Calculated properties

Crystal	System	Method	Remark	Conduction band offset (CBM of Si less that of Si0.75Ge0.25) [eV]
stack of pseudomorphic Si0.75Ge0.25 on Si(001)	interface #2	HSE06	not checked against measurements	-0.04